DFT results

Task: estimate the DFT (PBEsol) result for Na3Pb2Cl7 [Cm].
Answer: theoretical density 4.07 g/cm3

In the lab, Cu2ZnGeS4 (Pmn21) shows a density of 4.346 g/cm³ (wurtz-stannite, 300 K, X-ray).
Q: What does r2SCAN+rVV10 give for wurtzite-stannite Cu2ZnGeS4 [Pmn2_1]?
A: The theoretical density is 4.46 g/cm3, the E_hull (compound itself excluded from the hull) is 6 meV atom⁻¹ and the E_coh is 3.85 eV atom⁻¹.